DFT results

Ca3In2O5Se in P4/mmm, No. 123 by PBEsol (remark: doubtful: the cell is unstable against strain in DFT) => c11 134.5 GPa, c12 148.5 GPa, c13 55.78 GPa, c33 108.2 GPa, c44 -1.03 GPa